When Zr2B2C (R-3m) is calculated with DFT (PBEsol), the formation energy is -0.99 eV atom⁻¹.
When cubic Ag3PO4 is calculated with DFT (r2SCAN), the formation energy is -1.22 eV atom⁻¹. In experiments on it, the formation enthalpy is -990 kJ/mol, or -1.28 eV/atom (cubic, 298 K).